DFT results

DD-PBE0 on HSE06 geometries gives a substitutional indium atom paired with a substitutional boron atom in Si (charge -1, spin 1/2, about C3v symmetry, nucleus: Si with 4 Si at 2.36 Å, 5.69 Å from the atom with the most spin, mean of 3 alike) (remark: the isotropic part lacks core polarization) an isotropic hyperfine constant a(²⁹Si) of -5.78 MHz and a b(²⁹Si) (A∥ = a + 2b) of -1.73 MHz.